beta-Si3N4 [P63/m], P on Si's site next to interstitial H, net spin 1 μB at charge +1 and 0 μB at charge 0; hybrid DFT (HSE06) (remark: it has rearranged away from the named sites; one charge is never the lowest (negative U); such values missed their lab check); Franck–Condon shift d$_{FC}$ in charge state +1, from the geometry of charge state 0 1.11 eV; Huang–Rhys factor S for relaxation in charge state +1 from the geometry of charge state 0 18; effective harmonic phonon energy of the q = +1 potential energy curve in the +1/0 configuration coordinate diagram 55 meV; Franck–Condon shift d$_{FC}$ in charge state 0, from the geometry of charge state +1 1.38 eV; Huang–Rhys factor S for relaxation in charge state 0 from the geometry of charge state +1 21; effective harmonic phonon energy of the q = 0 potential energy curve in the +1/0 configuration coordinate diagram 61 meV